Simulation summary

We ran DFT (r2SCAN) on V2Rh3 (Immm) and found that its Fermi-level density of states is 0.94 per eV per atom.

When tetragonal Zr₆Sn₂O (P4/mnc, No. 128) is calculated with DFT (r2SCAN), the ⟨V_Bader⟩(Zr) is 18.3 Å³, the ⟨V_Bader⟩(Sn) is 30.0 Å³ and the ⟨V_Bader⟩(O) is 10.6 Å³.